Relaxed structures from a DFT study of these cases:
- a Ga vacancy with added 3 H near the interface of amorphous Al2O3 on amorphous InGaZnO4
- a Ga vacancy near the interface of amorphous Al2O3 on amorphous InGaZnO4

They can include metastable forms and reference structures, such as a clean host or a free molecule. Learned potentials proposed many of the starting structures, and made any amorphous part.

A periodic cell (Al52Ga19H3In20O158Zn20, charge +2), relaxed in HSE06:
272
Lattice="11 0 0 0 11 0 0 0 25.6374" pbc="T T T"
O 7.592 9.468 0.227
O 0.267 9.906 0.241
Ga 8.315 3.74 0.29
In 2.608 3.948 0.491
O 5.708 7.196 0.639
Zn 6.917 0.225 0.653
Zn 3.55 0.529 0.653
Ga 5.705 5.313 1.066
O 9.006 5.311 1.059
In 10.969 6.13 1.117
In 3.593 7.516 1.071
O 1.404 7.705 1.114
In 9.415 9.068 1.055
O 5.861 3.223 1.172
O 3.854 5.391 1.31
O 3.075 2.191 1.631
O 9.082 2.669 1.614
Zn 10.989 2.884 1.604
O 3.343 9.816 1.613
O 0.403 0.957 1.736
Zn 1.465 9.629 1.822
O 0.923 4.47 2.17
O 5.831 0.278 2.341
O 9.648 7.519 2.523
O 8.812 10.548 2.52
Ga 5.804 2.1 2.557
O 6.397 5.573 2.869
Zn 8.453 5.78 2.892
Ga 10.377 0.296 3.088
O 4.312 7.7 3.089
Ga 2.843 1.996 3.422
Zn 8.83 2.848 3.506
O 0.403 9.711 3.485
In 4.282 9.879 3.485
O 1.065 6.717 3.716
O 7.138 2.067 3.839
O 4.593 2.672 3.869
Zn 4.986 4.681 3.949
Ga 1.344 4.874 3.938
Ga 10.734 7.963 3.952
In 7.389 10.9 4.138
O 2.919 0.353 4.199
O 9.295 4.538 4.252
Zn 2.882 7.119 4.255
In 6.029 7.333 4.313
O 1.655 3.003 4.356
O 10.1 1.432 4.512
O 6.026 9.389 4.452
O 3.207 5.182 4.569
Zn 1.594 10.128 5.009
O 7.897 6.931 5.067
O 2.98 8.813 5.153
Ga 5.707 2.399 5.461
Zn 0.069 2.938 5.607
O 6.133 4.209 5.555
O 8.698 10.08 5.602
O 10.655 8.136 5.753
O 6.544 0.871 5.929
O 0.818 4.882 5.854
In 8.26 5.03 5.939
O 5.07 6.814 6.168
In 2.729 3.983 6.292
O 4.092 2.315 6.548
In 9.773 0.513 6.558
In 8.677 8.234 6.642
Zn 0.306 6.53 6.684
O 0.852 10.711 6.736
Zn 2.682 0.875 6.984
O 9.699 2.577 7.045
In 3.87 8.261 6.953
O 1.452 2.5 7.139
Zn 5.654 5.31 7.32
O 4.18 10.357 7.315
O 9.437 6.29 7.354
O 1.771 7.643 7.626
In 6.379 10.77 7.614
O 7.453 4.474 7.784
O 7 8.771 7.861
Ga 0.799 9.225 7.863
O 3.902 4.465 8.022
O 8.372 0.418 8.214
Ga 4.316 2.586 8.463
In 8.042 2.574 8.488
O 10.089 9.005 8.527
O 6.03 1.909 8.588
In 0.201 2.989 8.742
O 3.214 1.093 9.044
Zn 8.675 5.489 8.989
O 4.193 8.34 9.093
Ga 3.775 10.196 9.167
O 5.749 5.917 9.365
O 1.901 9.703 9.375
O 10.808 1.096 9.533
O 9.453 3.791 9.628
In 6.261 7.868 9.611
Zn 2.238 7.583 9.656
Ga 4.167 5.148 9.831
O 5.577 10.667 9.829
Zn 1.501 0.498 10.015
O 1.644 3.784 9.992
In 9.176 0.004 10.114
Ga 9.974 7.966 10.079
O 8.339 7.047 10.171
O 4.424 3.301 10.306
O 0.412 6.925 10.372
Zn 5.979 1.673 10.59
O 7.964 1.652 10.615
O 3.016 6.201 10.744
O 6.237 9.734 10.712
Ga 2.808 2.914 11.187
O 9.778 9.418 11.278
In 1.155 5.284 11.521
O 2.122 1.284 11.666
In 9.183 2.907 11.719
H 3.092 10.919 11.939
Zn 7.957 6.413 12.023
O 3.439 9.995 11.959
O 5.284 1.266 12.311
O 10.932 3.702 12.274
O 6.165 7.509 12.349
O 8.097 4.591 12.388
O 2.805 4.135 12.517
H 5.24 7.262 12.498
Zn 5.336 10.322 12.455
H 3.291 6.878 12.667
O 10.1 1.054 12.751
Ga 0.91 1.239 13.069
Ga 9.95 9.069 13.106
O 3.494 7.553 13.332
O 8.557 7.816 13.294
Ga 2.408 9.182 13.331
O 0.676 8.331 13.376
O 0.639 5.659 13.582
Ga 6.016 2.08 13.727
O 7.848 2.265 13.804
Zn 3.989 4.309 13.903
O 5.87 3.894 13.967
Ga 6.889 8.255 13.968
O 1.574 10.774 13.955
Al 0.107 4.048 14.062
Al 7.786 4.133 14.06
O 6.382 10.04 14.077
O 1.033 2.544 14.299
Al 0.672 7.027 14.603
O 9.595 9.979 14.645
In 9.331 1.076 14.796
O 9.476 3.928 14.846
O 7.489 5.656 15.016
O 3.201 9.239 15.077
O 4.148 5.727 15.338
Al 3.72 7.529 15.339
O 5.758 7.586 15.332
O 5.38 1.425 15.373
O 2.039 6.81 15.639
O 10.277 7.262 15.634
O 3.181 3.453 15.723
Al 2.035 10.449 15.691
Al 6.239 10.885 15.66
Al 5.855 5.712 15.841
O 0.754 4.298 16.02
Al 8.72 6.492 16.039
Al 1.406 2.531 16.057
Al 2.453 5.101 16.105
Al 9.896 8.993 16.117
O 7.856 0.327 16.212
O 2.311 1.048 16.294
O 8.204 8.241 16.305
O 10.554 1.92 16.401
Al 4.657 2.739 16.431
O 0.552 9.665 16.373
Al 9.809 3.586 16.665
O 5.794 4.099 16.736
O 5.581 9.738 16.805
Al 6.555 8.196 16.985
O 8.097 2.829 17.236
O 8.954 5.159 17.192
O 3.967 7.676 17.3
O 6.679 6.362 17.406
Al 7.305 4.355 17.638
O 2.777 10.185 17.646
Al 7.918 1.169 17.773
O 4.319 1.97 17.942
O 2.538 5.242 17.854
Al 4.229 9.32 17.855
O 1.567 2.614 18.025
Al 2.663 1.08 18.145
Al 1.034 9.596 18.083
Al 2.771 6.895 18.377
O 10.351 3.526 18.477
O 10.203 9.105 18.494
O 6.508 0.549 18.639
O 1.407 7.965 18.575
O 9.366 0.822 18.72
Al 10.921 1.811 18.662
Al 1.181 4.323 18.658
O 6.784 8.491 18.734
O 0.918 0.229 18.807
O 0.145 5.759 18.879
Al 9.488 5.059 19.224
Al 7.24 6.774 19.184
O 7.506 4.748 19.348
O 8.978 6.844 19.329
Al 10.724 7.447 19.273
Al 5.146 1.519 19.483
O 4.579 9.349 19.627
Al 9.503 10.308 19.628
Al 6.405 9.973 19.804
O 3.371 0.887 19.871
O 3.501 6.738 19.967
O 1.91 4.254 20.346
O 0.49 1.93 20.43
O 5.982 6.389 20.375
O 6.011 2.811 20.457
O 8.024 10.194 20.496
Al 1.005 0.207 20.708
Al 6.174 4.624 20.815
Al 4.881 7.768 20.763
O 2.092 9.766 20.831
O 5.594 0.359 20.876
O 9.806 4.712 20.942
Al 3.781 10.473 20.946
O 0.138 7.485 20.995
O 10.479 10.367 21.048
Al 2.979 5.481 21.083
O 6.234 8.802 21.443
Al 1.325 3.009 21.481
O 4.4 4.57 21.652
Al 6.626 1.671 21.819
Al 0.083 5.793 21.818
Al 1.687 8.185 21.771
O 3.639 8.269 22.005
Al 7.622 9.634 22.127
O 8.287 2.351 22.241
O 1.849 6.297 22.158
O 7.213 4.857 22.314
Al 8.9 4.207 22.394
O 1.012 0.481 22.511
O 2.708 2.456 22.502
O 0.464 3.987 22.633
O 3.884 10.945 22.748
Al 4.163 3.358 22.921
Al 10.627 10.246 22.85
O 7.017 0.116 22.998
O 9.086 9.081 22.969
O 5.626 2.386 23.127
O 9.804 5.948 23.079
Al 2.477 0.85 23.299
O 0.789 8.872 23.267
O 5.059 6.473 23.586
Al 4.167 7.934 23.636
Al 6.6 5.769 23.714
Al 5.372 10.852 23.72
Al 9.299 7.47 23.752
Al 8.718 1.722 23.856
O 10.012 0.528 24.163
O 9.336 3.542 24.194
O 7.604 7.173 24.189
O 5.387 9.147 24.238
Al 0.124 3.914 24.323
O 4.082 3.474 24.684
O 2.852 8.066 24.77
O 2.144 0.511 24.952
Al 5.733 2.647 25.02
Al 1.06 8.404 25.003
O 6.705 4.62 25.105
O 5.211 0.812 25.221
O 7.521 1.962 25.168
O 1.03 5.113 25.212
O 10.288 7.664 25.217
Al 6.571 8.225 25.185
O 0.584 2.553 25.333
Al 0.441 0.731 25.491

A periodic cell (Al52Ga19H3In20O158Zn20, charge +2), relaxed in HSE06:
272
Lattice="11 0 0 0 11 0 0 0 25.6374" pbc="T T T"
Ga 8.345 3.724 0.204
O 7.522 9.457 0.234
O 0.22 9.887 0.226
In 2.594 3.916 0.516
Zn 3.514 0.51 0.647
Zn 6.838 0.208 0.686
O 5.692 7.195 0.762
In 9.353 9.05 1.009
Ga 5.684 5.293 1.066
In 10.926 6.097 1.119
In 3.549 7.473 1.101
O 5.758 3.214 1.177
O 8.987 5.248 1.174
O 1.353 7.688 1.158
O 3.827 5.354 1.377
O 9.068 2.61 1.539
Zn 10.966 2.865 1.568
O 0.388 0.935 1.716
O 3.076 2.147 1.745
O 3.242 9.909 1.746
Zn 1.382 9.621 1.816
O 0.892 4.427 2.216
O 5.739 0.287 2.384
O 9.588 7.528 2.511
O 8.718 10.561 2.463
Ga 5.579 2.108 2.552
O 6.349 5.554 2.892
Zn 8.392 5.837 2.942
Ga 10.284 0.311 3.011
O 4.224 7.725 3.113
Zn 8.639 2.9 3.334
Ga 2.741 1.98 3.525
O 0.314 9.73 3.488
In 4.179 9.886 3.582
O 6.98 2.156 3.804
O 1.017 6.713 3.751
Zn 4.88 4.717 3.904
Ga 10.675 7.954 3.924
O 4.482 2.694 3.973
Ga 1.326 4.877 3.961
In 7.315 10.947 4.08
In 5.997 7.373 4.239
Zn 2.842 7.104 4.308
O 9.943 1.44 4.421
O 9.23 4.409 4.369
O 2.883 0.422 4.54
O 1.542 2.966 4.478
O 5.965 9.432 4.479
O 3.129 5.159 4.581
O 7.89 6.901 4.947
Zn 1.416 10.022 5.069
O 2.895 8.823 5.196
Zn 10.638 3.207 5.321
Ga 5.776 2.494 5.444
O 8.599 10.069 5.548
O 6.079 4.33 5.556
O 10.59 8.118 5.725
O 6.596 0.948 5.919
O 0.714 4.861 5.89
In 8.114 5.053 5.989
O 5.075 6.961 6.086
In 2.595 3.875 6.317
In 9.775 0.517 6.404
In 8.626 8.219 6.548
Zn 2.942 0.794 6.609
O 4.305 2.451 6.722
Zn 0.27 6.546 6.717
O 0.731 10.683 6.753
O 9.844 2.563 7.015
In 3.744 8.211 7
Zn 5.401 5.369 7.209
O 9.336 6.301 7.339
O 4.231 10.363 7.418
O 1.886 2.277 7.489
In 6.454 10.726 7.515
O 3.481 5.154 7.674
O 1.645 7.697 7.693
O 7.41 4.336 7.841
O 7.04 8.773 7.866
Ga 0.787 9.322 8.004
O 8.489 0.423 8.106
In 8.062 2.481 8.534
Ga 4.41 2.22 8.563
In 0.228 2.952 8.614
O 10.065 9.104 8.671
O 6.125 1.572 8.75
Zn 8.711 5.409 8.983
O 5.645 5.945 9.14
O 4.115 8.217 9.076
Ga 3.096 4.92 9.421
Ga 3.954 10.08 9.354
O 1.937 9.743 9.45
O 3.599 0.9 9.552
O 9.444 3.7 9.645
O 1.342 4.346 9.613
H 6.119 5.251 9.598
In 6.229 7.914 9.592
O 10.983 1.202 9.717
Zn 2.168 7.677 9.772
O 4.134 3.459 9.939
In 9.423 10.92 9.938
Zn 1.732 0.646 10.017
O 8.301 6.968 10.161
Ga 9.862 7.974 10.16
O 5.682 10.077 10.295
O 0.355 7.045 10.483
O 8.118 1.428 10.62
Zn 6.252 0.92 10.672
O 2.869 6.128 10.811
O 9.726 9.432 11.335
Ga 3.679 2.617 11.549
In 0.866 5.298 11.482
O 2.277 1.458 11.735
In 9.274 2.787 11.714
O 5.875 7.874 11.664
O 3.376 9.976 11.955
H 3.131 10.926 11.994
O 5.209 1.744 12.124
Zn 7.924 6.382 12.081
O 0.113 3.549 12.302
O 5.927 6.558 12.259
O 8.434 4.599 12.379
Zn 4.014 6.069 12.448
Zn 5.27 9.612 12.353
O 3.361 4.122 12.628
O 10.159 1.068 12.815
Ga 0.956 1.381 12.99
O 8.451 7.893 13.221
Ga 2.281 9.105 13.246
Ga 9.892 9.115 13.155
O 3.431 7.682 13.386
O 0.57 8.306 13.475
H 3.269 3.888 13.565
O 0.556 5.641 13.601
Ga 5.993 2.345 13.668
O 7.832 2.267 13.656
O 1.545 10.756 13.808
O 6.09 4.148 13.941
Al 7.974 4.158 14.019
O 6.366 10.056 13.953
Al 0.179 4 14.151
O 1.164 2.529 14.351
Ga 7.164 8.41 14.392
Al 0.558 6.988 14.713
O 9.553 10.001 14.714
In 9.345 1.157 14.8
O 9.54 3.718 14.853
O 7.651 5.674 14.994
O 4.062 5.671 15.122
O 5.366 1.542 15.241
Al 5.814 5.416 15.236
Al 3.702 7.433 15.164
O 5.731 7.483 15.214
O 3.163 9.326 15.331
Al 6.256 0 15.5
Al 1.83 10.548 15.519
O 2.013 6.832 15.636
O 3.14 3.415 15.831
O 10.17 7.31 15.782
O 0.771 4.312 16.005
Al 2.534 5.1 16.048
O 7.831 0.444 16.139
Al 1.494 2.543 16.13
O 8.002 8.366 16.16
O 2.314 0.974 16.329
Al 8.562 6.55 16.261
Al 9.864 9.053 16.255
Al 4.655 2.792 16.423
O 0.55 9.724 16.377
O 10.599 1.894 16.462
O 5.791 4.173 16.625
O 5.596 9.807 16.6
Al 9.822 3.556 16.715
Al 3.951 9.433 16.939
Al 6.271 8.095 16.996
O 8.07 2.884 17.241
O 9.031 5.128 17.209
O 4.127 7.701 17.214
O 6.933 6.405 17.392
Al 7.278 4.466 17.584
Al 7.907 1.22 17.741
O 2.582 5.308 17.818
O 4.353 1.976 17.922
O 2.846 10.211 17.928
O 1.607 2.603 18.054
Al 1.101 9.635 18.084
Al 2.714 1.071 18.201
Al 2.883 6.967 18.35
O 10.15 9.114 18.357
O 10.373 3.503 18.498
O 1.423 7.964 18.478
O 6.493 0.59 18.577
Al 1.255 4.342 18.648
O 9.317 0.804 18.725
Al 10.917 1.797 18.671
O 6.75 8.537 18.662
O 0.879 0.225 18.842
O 0.176 5.729 18.912
Al 9.49 5.044 19.206
Al 7.287 6.862 19.174
Al 10.774 7.431 19.202
O 7.503 4.793 19.328
O 9.029 6.873 19.27
Al 5.161 1.575 19.488
Al 6.361 10.07 19.633
Al 9.436 10.259 19.599
O 3.434 0.952 19.923
O 4.712 9.38 19.915
O 3.525 6.779 19.965
O 1.968 4.238 20.33
O 5.967 2.943 20.413
O 6.02 6.48 20.365
O 0.481 1.925 20.454
O 7.945 9.997 20.456
Al 0.939 0.195 20.732
Al 6.197 4.731 20.792
O 2.063 9.776 20.844
O 5.77 0.491 20.897
O 9.765 4.713 20.937
O 0.147 7.536 20.927
Al 4.918 7.848 20.873
Al 3.744 10.474 20.921
O 10.403 10.364 21.035
Al 2.978 5.522 21.066
Al 1.325 3.031 21.471
Al 6.588 1.856 21.75
O 4.397 4.656 21.709
Al 0.038 5.829 21.755
Al 1.683 8.168 21.772
O 6.199 8.627 21.917
O 1.788 6.274 22.121
O 3.56 8.178 22.086
Al 7.597 9.572 22.144
O 8.251 2.343 22.283
O 7.203 4.879 22.328
Al 8.908 4.215 22.44
O 0.985 0.432 22.536
O 2.691 2.453 22.51
O 0.434 3.985 22.618
O 3.907 10.945 22.717
Al 10.602 10.191 22.843
Al 4.128 3.395 22.926
O 9.794 6.013 23.016
O 9.084 9.059 22.979
O 7.119 0.081 23.141
O 5.606 2.43 23.125
Al 2.474 0.83 23.28
O 0.768 8.83 23.274
Al 6.593 5.766 23.744
Al 4.142 7.936 23.696
Al 5.377 10.812 23.721
Al 8.43 1.339 23.768
O 5.053 6.484 23.807
Al 9.267 7.464 23.763
O 9.943 0.458 24.148
O 9.328 3.726 24.221
Al 0.109 3.906 24.309
O 7.605 7.139 24.29
O 5.267 9.175 24.407
O 4.039 3.465 24.699
O 2.811 8.045 24.834
O 2.124 0.495 24.942
Al 5.706 2.652 25.02
Al 1.023 8.373 25.012
O 6.684 4.593 25.131
O 5.172 0.818 25.213
O 7.479 1.945 25.161
O 1.022 5.079 25.25
O 10.262 7.628 25.235
Al 6.497 8.185 25.214
O 0.564 2.53 25.313
Al 0.397 0.711 25.438

A periodic cell (Al52Ga19H3In20O158Zn20, charge +1, net moment 1 μB), relaxed in HSE06:
272
Lattice="11 0 0 0 11 0 0 0 25.6374" pbc="T T T"
O 7.587 9.467 0.223
O 0.27 9.913 0.247
Ga 8.308 3.75 0.304
In 2.597 3.955 0.481
O 5.702 7.201 0.65
Zn 6.917 0.228 0.657
Zn 3.551 0.54 0.661
Ga 5.696 5.316 1.071
O 8.985 5.326 1.074
In 10.953 6.139 1.138
In 3.579 7.517 1.076
O 1.393 7.709 1.121
In 9.409 9.072 1.06
O 5.863 3.224 1.18
O 3.845 5.395 1.295
O 3.064 2.211 1.623
O 9.077 2.686 1.629
Zn 10.987 2.896 1.62
O 3.336 9.81 1.585
O 0.392 0.967 1.738
Zn 1.459 9.631 1.845
O 0.905 4.491 2.19
O 5.815 0.286 2.327
O 9.644 7.53 2.538
O 8.802 10.558 2.506
Ga 5.809 2.104 2.572
O 6.375 5.579 2.872
Zn 8.434 5.792 2.92
Ga 10.368 0.294 3.087
O 4.264 7.708 3.099
Ga 2.835 2.016 3.416
Zn 8.82 2.861 3.525
O 0.402 9.724 3.513
In 4.268 9.887 3.463
O 1.058 6.74 3.747
O 7.141 2.042 3.858
O 4.587 2.666 3.875
Zn 4.98 4.673 3.971
Ga 1.352 4.895 3.959
Ga 10.72 7.982 3.98
O 2.893 0.345 4.117
In 7.367 10.892 4.15
O 9.253 4.552 4.282
Zn 2.867 7.147 4.318
In 5.979 7.33 4.32
O 1.652 3.019 4.357
O 6.009 9.381 4.414
O 10.101 1.446 4.501
O 3.204 5.199 4.573
O 7.838 6.924 5.085
Zn 1.606 10.196 5.051
O 2.973 8.854 5.199
Ga 5.683 2.386 5.492
O 6.131 4.197 5.541
Zn 0.082 2.954 5.612
O 8.702 10.06 5.553
O 10.585 8.113 5.777
O 6.465 0.817 5.945
O 0.821 4.894 5.88
In 8.177 5.014 5.966
O 5.029 6.884 6.186
In 2.752 4.008 6.333
In 9.755 0.524 6.503
O 4.109 2.308 6.593
In 8.601 8.236 6.641
Zn 0.236 6.526 6.708
O 0.8 10.719 6.755
O 9.68 2.604 7.022
In 3.814 8.301 7.019
O 1.443 2.5 7.143
Zn 2.709 0.947 7.187
Zn 5.584 5.443 7.427
O 9.358 6.297 7.386
O 4.058 10.411 7.483
O 1.711 7.661 7.666
In 6.288 10.81 7.714
O 7.365 4.444 7.817
Ga 0.807 9.274 7.933
O 3.924 4.522 7.973
O 7.004 8.827 7.953
O 8.367 0.431 8.135
In 8.043 2.561 8.512
Ga 4.427 2.782 8.497
O 6.042 1.873 8.647
O 10.092 9.065 8.623
In 0.151 3.016 8.707
Zn 8.537 5.498 9.014
O 4.064 8.261 9.16
O 3.254 1.382 9.262
O 5.833 6.14 9.337
O 1.896 9.826 9.392
Ga 3.784 10.154 9.363
O 10.811 1.139 9.542
O 9.408 3.788 9.64
Zn 2.29 7.383 9.63
In 6.21 8.135 9.798
O 5.578 10.389 9.907
O 1.589 3.787 9.973
In 9.261 10.89 9.952
Zn 1.486 0.554 10.078
Ga 9.984 7.915 10.109
O 8.367 7.019 10.242
O 0.452 6.89 10.335
O 4.569 3.475 10.363
Ga 4.64 5.343 10.44
Zn 6.06 1.325 10.556
O 8.03 1.487 10.597
Ga 2.895 2.827 10.884
O 3.014 6.094 10.933
O 9.742 9.376 11.285
In 1.059 5.22 11.475
O 2.138 1.359 11.704
In 9.187 2.774 11.742
O 3.313 10.025 11.884
H 3.024 10.97 11.935
Zn 7.921 6.275 12.019
O 6.046 8.414 11.965
O 5.51 5.846 12.112
H 5.372 6.819 12.157
O 5.272 1.166 12.265
O 10.916 3.663 12.283
Zn 5.279 10.207 12.296
O 8.134 4.471 12.401
O 2.927 4.079 12.453
H 3.294 6.998 12.546
O 10.146 1.06 12.812
Ga 0.944 1.28 13.103
Ga 9.866 8.977 13.087
O 3.368 7.581 13.323
O 8.43 7.728 13.271
O 0.621 8.311 13.345
Ga 2.348 9.204 13.312
Zn 4.441 4.805 13.466
O 0.703 5.608 13.551
Ga 5.996 1.954 13.706
Ga 6.762 8.395 13.749
O 7.845 2.156 13.792
O 5.919 3.754 14.023
O 1.544 10.78 13.975
Al 0.101 4.031 14.072
Al 7.777 4.029 14.07
O 6.378 10.162 14.08
O 1.15 2.614 14.283
Al 0.712 6.994 14.551
O 9.551 9.921 14.603
In 9.33 1.025 14.813
O 9.476 3.873 14.835
O 7.486 5.577 15.016
O 3.174 9.24 15.068
O 4.185 5.725 15.236
O 5.793 7.614 15.218
Al 3.722 7.535 15.278
O 5.372 1.417 15.399
O 10.281 7.216 15.537
O 2.056 6.788 15.618
Al 2.02 10.434 15.705
Al 6.247 10.9 15.68
O 3.143 3.441 15.82
Al 5.869 5.728 15.836
O 0.721 4.304 16.031
Al 8.721 6.465 15.985
Al 9.905 8.941 16.044
Al 1.462 2.553 16.063
Al 2.483 5.077 16.059
O 7.877 0.295 16.246
O 2.293 1.029 16.308
O 10.58 1.908 16.376
Al 4.653 2.763 16.407
O 8.271 8.202 16.36
O 0.522 9.646 16.383
Al 9.842 3.58 16.65
O 5.781 4.125 16.755
O 5.586 9.727 16.796
Al 6.596 8.216 16.941
O 8.107 2.817 17.221
O 8.961 5.157 17.175
O 3.978 7.659 17.26
O 6.666 6.397 17.375
Al 7.317 4.341 17.611
O 2.77 10.162 17.646
Al 7.935 1.165 17.782
O 2.535 5.247 17.824
Al 4.232 9.299 17.833
O 4.332 1.962 17.93
O 1.568 2.609 18.042
Al 2.673 1.078 18.139
Al 1.02 9.587 18.099
Al 2.777 6.891 18.343
O 10.352 3.522 18.473
O 6.519 0.548 18.642
Al 1.189 4.329 18.636
O 1.415 7.952 18.568
O 10.235 9.104 18.577
O 9.379 0.83 18.738
Al 10.937 1.812 18.667
O 6.795 8.504 18.715
O 0.927 0.226 18.82
O 0.145 5.756 18.891
Al 9.488 5.056 19.216
Al 7.242 6.787 19.152
O 7.502 4.747 19.322
O 8.977 6.836 19.335
Al 10.726 7.446 19.286
Al 5.152 1.52 19.468
O 4.58 9.345 19.615
Al 9.511 10.318 19.652
Al 6.411 9.974 19.789
O 3.375 0.888 19.867
O 3.508 6.738 19.942
O 1.914 4.258 20.336
O 0.493 1.932 20.443
O 5.99 6.395 20.355
O 6.016 2.811 20.454
O 8.022 10.201 20.503
Al 1.007 0.21 20.719
Al 4.882 7.77 20.744
Al 6.182 4.63 20.793
O 2.095 9.767 20.842
O 5.592 0.359 20.871
O 9.803 4.707 20.942
Al 3.787 10.477 20.936
O 0.137 7.484 21.009
Al 2.984 5.487 21.063
O 10.473 10.39 21.078
O 6.232 8.8 21.438
Al 1.334 3.02 21.476
O 4.405 4.579 21.641
Al 6.621 1.67 21.817
Al 0.084 5.79 21.815
Al 1.687 8.184 21.776
O 3.642 8.253 22
Al 7.617 9.634 22.127
O 8.284 2.352 22.246
O 1.855 6.293 22.15
O 7.211 4.862 22.306
Al 8.895 4.207 22.39
O 1.021 0.482 22.525
O 2.716 2.463 22.498
O 0.471 3.991 22.636
O 3.885 10.945 22.746
Al 4.17 3.371 22.915
Al 10.629 10.253 22.866
O 7.009 0.114 22.999
O 9.08 9.084 22.977
O 5.63 2.397 23.126
O 9.806 5.949 23.081
Al 2.486 0.86 23.302
O 0.786 8.872 23.275
O 5.056 6.464 23.602
Al 4.162 7.923 23.635
Al 6.598 5.764 23.712
Al 5.368 10.845 23.722
Al 9.296 7.471 23.755
Al 8.718 1.731 23.863
O 10.011 0.536 24.173
O 9.331 3.549 24.197
O 7.601 7.169 24.192
O 5.38 9.14 24.237
Al 0.117 3.926 24.325
O 4.081 3.48 24.68
O 2.844 8.054 24.767
O 2.146 0.531 24.956
Al 5.732 2.65 25.022
Al 1.055 8.406 25.013
O 6.701 4.617 25.106
O 5.208 0.816 25.216
O 7.52 1.964 25.175
O 1.014 5.125 25.221
O 10.279 7.67 25.224
Al 6.566 8.221 25.187
O 0.578 2.567 25.34
Al 0.443 0.741 25.499
